r²SCAN shifted to the HSE06 gap gives Cl1 K4 Np1 O10 S2 [P2/c, No. 13] a direct optical absorption onset E<sub>onset</sub> at 1 μm⁻¹ of 6.31 eV, a theoretical absorption onset relative to the band gap of 2.22 eV, a direct optical absorption onset E<sub>onset</sub> at 10 μm⁻¹ of 7.27 eV, a direct absorption coefficient at 589 nm of 0.00 per μm and a maximum theoretical PV efficiency for a 0.5-micrometer-thick absorber (direct absorption only) of 0.0 %.

r²SCAN+rVV10 shifted to the HSE06 gap predicts that Ca1 Se3 Si1 [P2<sub>1</sub>/c, No. 14] has a direct optical absorption onset E<sub>onset</sub> at 1 μm⁻¹ of 3.06 eV, a theoretical absorption onset relative to the band gap of 0.29 eV, a direct optical absorption onset E<sub>onset</sub> at 10 μm⁻¹ of 3.37 eV, a direct absorption coefficient at 589 nm of 0.00 per μm and a maximum theoretical PV efficiency for a 0.5-micrometer-thick absorber (direct absorption only) of 3.9 %.

r²SCAN shifted to the HSE06 gap gives Bi1 O4 Ta1 [Pnc2, No. 30] a direct optical absorption onset E<sub>onset</sub> at 1 μm⁻¹ of 4.65 eV, a theoretical absorption onset relative to the band gap of 0.17 eV, a direct optical absorption onset E<sub>onset</sub> at 10 μm⁻¹ of 4.72 eV, a direct absorption coefficient at 589 nm of 0.00 per μm and a maximum theoretical PV efficiency for a 0.5-micrometer-thick absorber (direct absorption only) of 0.0 %.

r²SCAN+rVV10 shifted to the HSE06 gap predicts that C<sub>4</sub>H<sub>2</sub>KN<sub>5</sub>O<sub>6</sub> [P2<sub>1</sub>/c, No. 14] has a direct optical absorption onset E<sub>onset</sub> at 1 μm⁻¹ of 2.88 eV, a theoretical absorption onset relative to the band gap of 0.02 eV, a direct optical absorption onset E<sub>onset</sub> at 10 μm⁻¹ of 2.95 eV, a direct absorption coefficient at 589 nm of 0.00 per μm and a maximum theoretical PV efficiency for a 0.5-micrometer-thick absorber (direct absorption only) of 5.9 %.

r²SCAN+rVV10 shifted to the HSE06 gap predicts that C2H8CoMoN2O4 [P21/c] has a direct optical absorption onset E<sub>onset</sub> at 1 μm⁻¹ of 3.87 eV, a theoretical absorption onset relative to the band gap of 0.04 eV, a direct optical absorption onset E<sub>onset</sub> at 10 μm⁻¹ of 4.82 eV, a direct absorption coefficient at 589 nm of 0.00 per μm and a maximum theoretical PV efficiency for a 0.5-micrometer-thick absorber (direct absorption only) of 0.1 %.

r²SCAN+rVV10 shifted to the HSE06 gap predicts that Cl6 Na2 Np1 [P4<sub>2</sub>/mnm, No. 136] has a direct optical absorption onset E<sub>onset</sub> at 1 μm⁻¹ of 4.59 eV, a theoretical absorption onset relative to the band gap of 0.99 eV, a direct optical absorption onset E<sub>onset</sub> at 10 μm⁻¹ of 4.82 eV, a direct absorption coefficient at 589 nm of 0.00 per μm and a maximum theoretical PV efficiency for a 0.5-micrometer-thick absorber (direct absorption only) of 0.2 %.

r²SCAN shifted to the HSE06 gap gives Cl1 O4 Tl1 [Pnma, No. 62] a direct optical absorption onset E<sub>onset</sub> at 1 μm⁻¹ of 6.49 eV, a theoretical absorption onset relative to the band gap of 0.28 eV, a direct optical absorption onset E<sub>onset</sub> at 10 μm⁻¹ of 6.69 eV, a direct absorption coefficient at 589 nm of 0.00 per μm and a maximum theoretical PV efficiency for a 0.5-micrometer-thick absorber (direct absorption only) of 0.0 %.

r²SCAN shifted to the HSE06 gap predicts that Er1 Nb1 O4 [C2/c, No. 15] (remark: 4f levels left out) has a direct optical absorption onset E<sub>onset</sub> at 1 μm⁻¹ of 5.40 eV, a theoretical absorption onset relative to the band gap of 0.17 eV, a direct optical absorption onset E<sub>onset</sub> at 10 μm⁻¹ of 5.67 eV, a direct absorption coefficient at 589 nm of 0.00 per μm and a maximum theoretical PV efficiency for a 0.5-micrometer-thick absorber (direct absorption only) of 0.0 %.

r²SCAN+U+rVV10 shifted to the HSE06 gap gives Br6 Hf1 V1 [P-31m, No. 162] a direct optical absorption onset E<sub>onset</sub> at 1 μm⁻¹ of 2.91 eV, a theoretical absorption onset relative to the band gap of 0.07 eV, a direct optical absorption onset E<sub>onset</sub> at 10 μm⁻¹ of 3.07 eV, a direct absorption coefficient at 589 nm of 0.00 per μm and a maximum theoretical PV efficiency for a 0.5-micrometer-thick absorber (direct absorption only) of 5.4 %.

r²SCAN shifted to the HSE06 gap gives SrYb2O4 [Pnma] a direct optical absorption onset E<sub>onset</sub> at 1 μm⁻¹ of 4.71 eV, a theoretical absorption onset relative to the band gap of 0.17 eV, a direct optical absorption onset E<sub>onset</sub> at 10 μm⁻¹ of 4.93 eV, a direct absorption coefficient at 589 nm of 0.00 per μm and a maximum theoretical PV efficiency for a 0.5-micrometer-thick absorber (direct absorption only) of 0.0 %.

r²SCAN+rVV10 shifted to the HSE06 gap predicts that C<sub>5</sub>H<sub>7</sub>AgO<sub>2</sub> [P2<sub>1</sub>/c, No. 14] has a direct optical absorption onset E<sub>onset</sub> at 1 μm⁻¹ of 3.98 eV, a theoretical absorption onset relative to the band gap of 0.07 eV, a direct optical absorption onset E<sub>onset</sub> at 10 μm⁻¹ of 4.06 eV, a direct absorption coefficient at 589 nm of 0.00 per μm and a maximum theoretical PV efficiency for a 0.5-micrometer-thick absorber (direct absorption only) of 0.0 %.

r²SCAN shifted to the HSE06 gap gives In1 Np1 O4 [Cmmm, No. 65] a direct optical absorption onset E<sub>onset</sub> at 1 μm⁻¹ of 3.17 eV, a theoretical absorption onset relative to the band gap of 0.05 eV, a direct optical absorption onset E<sub>onset</sub> at 10 μm⁻¹ of 3.18 eV, a direct absorption coefficient at 589 nm of 0.00 per μm and a maximum theoretical PV efficiency for a 0.5-micrometer-thick absorber (direct absorption only) of 2.9 %.